Computed values

PBE run on Ni5Al [No. 10] finished: volume = 11.3 Å³/atom